Computed values

HSE06 run on Si1 Ta1 Ti1, film with its surfaces parallel to the (100) planes, ~11 Å thick, indexed on the ordered crystal's axes, outermost Ti replaced by Nb finished: work function = 4.25 eV
LDA run on tetragonal Ag1 In5 Mg4 (P4/mmm, #123), (110) surface, film thickness 9.1 Å finished: work function = 3.93 eV
LDA run on tetragonal Cu2 Ir1 Ni1 (P4mm, #99), (110) surface, film thickness 7.4 Å finished: work function = 4.98 eV
PBEsol run on tetragonal Co1 Fe4 Si1 (P4/mmm, #123), (101) surface, film thickness 10.6 Å finished: work function = 4.21 eV
r2SCAN+rVV10 run on trigonal O1 Pb2 Ti6 (P-3m1, #164), (10-10) surface, film thickness 5.1 Å finished: work function = 4.08 eV
WC run on B1 Pt2, film with its surfaces parallel to the (10-11) planes, thickness: approx. 10 Å finished: work function = 5.09 eV
r2SCAN run on RuN2 (Pnnm), (100) surface, 6.1 Å film finished: work function = 4.72 eV
HSE06 run on hexagonal Au2 Ga1 Mg1 (P63/mmc, #194), (10-10) surface, film thickness 3.8 Å (remark: doubtful) finished: work function = 4.22 eV
r2SCAN run on Sc6NiGa5 (Cmmm), (010) surface, 20.8 Å film (remark: doubtful: the result may have an error that comes from the set-up or the analysis) finished: work function = 3.86 eV
MS-PBEl run on Mg3HfPd4 (P4/mmm), (110) surface, 11.5 Å film finished: work function = 4.03 eV
r2SCAN run on orthorhombic Mo1 Pt2 (Immm, #71), (100) surface, film thickness 9.6 Å finished: work function = 4.64 eV
PBEsol run on rhombohedral S1 Sb1 Sc2 (R3m, #160), (11-20) surface, film thickness 9.3 Å finished: work function = 3.89 eV
PBEsol run on Ag1 Cu5 Pt4, film with its surfaces parallel to the (101) planes, thickness ≈ 8 Å, indexed as {501} in the underlying tetragonal cell, Ru substituted for the outermost Cu finished: work function = 5.02 eV
PBEsol run on hexagonal Ir3 Y2 Zr1 (P63/mmc, #194), (10-10) surface, film thickness 9.8 Å finished: work function = 3.53 eV
PBEsol run on tetragonal Mg1 Pd5 Zn2 (I4/mmm, #139), (100) surface, film thickness 6.1 Å finished: work function = 4.74 eV
r2SCAN run on tetragonal Mg1 Sc1 Y2 (P4/mmm, #123), (110) surface, film thickness 7.4 Å finished: work function = 3.14 eV